Computed values

We ran PBEsol on a (100)-oriented surface of tetragonal Hf2Al (space group I4/mcm, #140) (6.8 Å thick film) and found that its electron work function is 3.6 eV.

When the (10-10) surface of BaRh2In (space group R-3m) (6.7 Å film) is calculated with HSE06, the electron work function is 3.1 eV.

When the (10-10) surface of Sc3Pt2Sn3 (space group P-62m) (12.8 Å film) is calculated with r²SCAN+SOC, the electron work function is 3.9 eV.

We ran BEEF-vdW on a (100)-oriented surface of monoclinic W2Mo8Cr (space group C2/m, #12) (22.9 Å thick film) and found that its electron work function is 4.5 eV.